Simulation summary

[HSE06] MoSiGe (P3212), +1.5% biaxial strain in the (0001) plane: strain normal to the (0001) plane = -0.867 %
[r2SCAN] GaIn3Sc3N7 (R3m), (0001)-plane biaxial strain: -1%: strain normal to the (0001) plane = 0.467 %
[r2SCAN+rVV10] PtZrHfSe6 (P3m1), (0001)-plane biaxial strain: +1%: strain normal to the (0001) plane = -0.736 %
[r2SCAN+D3(BJ)] PtSnS2Te2 (P3m1), (0001)-plane biaxial strain: +2%: strain normal to the (0001) plane = -4.085 %
[HSE06] RbBrF2 (P6_3/mmc), (0001)-plane biaxial strain: +2%: strain normal to the (0001) plane = -1.919 %
[r2SCAN] wurtzite BeS, (0001)-plane biaxial strain: -1%: strain normal to the (0001) plane = 0.326 %
[r2SCAN] B2NP (R3m), (0001)-plane biaxial strain: +1.5%: strain normal to the (0001) plane = -0.333 %